Calculated properties

Task: estimate the r²SCAN result for tetragonal ordered Sr₀.₅Ca₀.₅CuF₄ (I-4, No. 82).
Answer: rms displacement along one axis at 298 K (Sr) 0.095 Å, rms displacement along one axis at 298 K (Ca) 0.095 Å, rms displacement along one axis at 298 K (Cu) 0.110 Å and rms displacement along one axis at 298 K (F) 0.134 Å

Task: estimate the r2SCAN shifted to the HSE06 gap result for trigonal NaTeF₆ (P312, No. 149).
Answer: refractive index at 589 nm (across c) 1.31 and refractive index at 589 nm (along c) 1.28

Q: What does r2SCAN+rVV10 with HSE06 band edges give for Gd_Hg in cubic ordered Hg₀.₂₅Cd₀.₇₅Te (P-43m, No. 215) (remark: further charges may be stable; 4f levels left out)?
A: The transition level above valence band (+1/0) is 1.11 eV and the transition level below conduction band (+1/0) is 0.01 eV.

Task: estimate the r²SCAN result for I_O in amorphous SiO₂ (⟨E_f⟩ over sites, EF − E_VBM = 0 eV, reservoirs: I2 solid and O₂ molecules) (remark: the same calculation in HSE06 failed its lab check; a learned potential made the glass).
Answer: formation energy (charge +1) 2.58 eV

Q: What does r²SCAN give for orthorhombic Au₄Pd₃Ca₂ (Fmmm, No. 69)?
A: The quadrupole coupling size (Au) is 235 MHz and the highest NQR line (Au) is 123 MHz.

Q: What does r²SCAN give for tetragonal IrMg₃Y₄ (P4/mmm, No. 123)?
A: The field gradient Vzz (Ir) is -7.46 ×10²¹ V/m², the field gradient's asymmetry (Ir) is 0.00, the quadrupole coupling size (Ir) is 147 MHz and the highest NQR line (Ir) is 73.6 MHz.

Task: estimate the r2SCAN+rVV10 shifted to the HSE06 gap result for C30H16N4 (P-1).
Answer: direct absorption at 589 nm 44 per μm

Q: What does r2SCAN+U+rVV10 give for rhombohedral MnHgF₂ (R-3m, No. 166)?
A: The field gradient Vzz (Hg) is 16.2 ×10²¹ V/m², the field gradient's asymmetry (Hg) is 0.00, the quadrupole coupling size (Hg) is 152 MHz and the highest NQR line (Hg) is 75.9 MHz.

Task: estimate the HSE06 with a spin-orbit shift result for the 2D heterostructure BiBrTe/zirconium nitride bromide.
Answer: computed lower sheet's gap 2.579 eV and computed upper sheet's gap 1.226 eV

Task: estimate the r2SCAN + SOC result for orthorhombic MnW₂B₂ (Immm, No. 71).
Answer: magnetic anisotropy constant 1.40 MJ/m³, magnetic anisotropy energy 0.46 meV per magnetic atom, magnetic anisotropy field 7.8 T, magnetic hardness parameter 2.93 and bound on the energy product 41 kJ/m³

Q: What does r2SCAN+rVV10 with HSE06 band edges give for the 2D heterostructure GeBi₂Te₄/platinum diselenide?
A: The electron barrier from the lower sheet into the upper is -0.761 eV.

Q: What does r²SCAN give for YScO3 (Ibca)?
A: The electron polaron mass is 1.6 m_e.

Task: estimate the r2SCAN with HSE06 band edges result for Caᵢ in monocalcium silicate-walstromite (at the defect's most favorable μ limit) (remark: further charges may be stable).
Answer: formation energy with Fermi level at valence band top (charge +1) 0.12 eV

Q: What does r2SCAN with HSE06 band edges give for Nb on Te's site in TeSeO4 (Cc) (in the growth that favours it most)?
A: The formation energy with Fermi level at valence band top (charge +1) is -0.96 eV, the formation energy with Fermi level at valence band top (charge 0) is 2.08 eV, the formation energy with Fermi level at valence band top (charge -1) is 4.73 eV, the formation energy with Fermi level at valence band top (charge -2) is 7.21 eV and the formation energy with Fermi level at valence band top (charge -3) is 9.58 eV.

Task: estimate the HSE06 + SOC result for n-type carriers in L21 AlNbFe₂.
Answer: Seebeck coefficient at 600 K (doping 1e+18 per cm³) -498 μV/K, Seebeck coefficient at 600 K (doping 1e+19 per cm³) -303 μV/K, Seebeck coefficient at 600 K (doping 1e+20 per cm³) -131 μV/K and Seebeck coefficient at 600 K (doping 1e+21 per cm³) -42 μV/K

Q: What does r²SCAN give for MgIn2F4 (C2/c)?
A: The electron Frohlich coupling is 2.92, the electron polaron binding is 101 meV, the electron polaron mass is 1.3 m_e and the hole polaron mass is 1.8 m_e.